Simulation summary

MgO (space group Fm-3m), N on O's site next to a vacancy of Mg, charge +1, spin 1, about Cs symmetry; DD-PBE0 on HSE06 geometries; summed spin population Σρ(Mg) 0.06 electrons; summed spin population Σρ(N) 1.43 electrons; summed spin population Σρ(O) 0.51 electrons
rutile TiO2 (space group P42/mnm), Mg on Ti's site next to Mg on Ti's site, charge -1, spin 1/2, about C1 symmetry; r2SCAN on HSE06 geometries (remark: this charge is never the stable one); summed spin population Σρ(Mg) 0.01 electrons; summed spin population Σρ(O) 1.02 electrons; summed spin population Σρ(Ti) -0.02 electrons